First-principles data

Crystal & Space group & System & Method & Calculated E_gap [eV] \\
\hline
intermetallic IrPtSn₄ & P4/mmm & (101)-oriented surface, 14.8 Å slab & SCAN+rVV10 & 0.00 \\
AgCuGeSe3 & Cc & (010) surface, 6.0 Å film & r2SCAN+D3(BJ) & 0.00 \\
LiTlSe₂ (lithium thallium selenide) & I-42d & (110)-oriented surface, 10.5 Å slab & DFT-HSE06 & 2.06 \\
Ba4Hf2ZrTiS12 & I4mm & - & DFT-HSE06 & 1.01 \\
Ga2Sn2Bi & P4/mbm & (100) surface, 8.5 Å film & DFT-HSE06 & 0.00 \\
intermetallic Sc₂MnNi₃ & P6₃/mmc & - & DFT-PBEsol & 0.00 \\
intermetallic ZrAu₃ & Pmmn & (100)-oriented surface, 12.0 Å slab & rev-vdW-DF2 & 0.00 \\
Ga3AlPSb3 & P3m1 & (11-20) surface, 8.4 Å film & DFT-r2SCAN & 1.22 \\